First-principles data

Li₂MgSnSe₃S (#1) by r2SCAN -> me* 0.37 m_0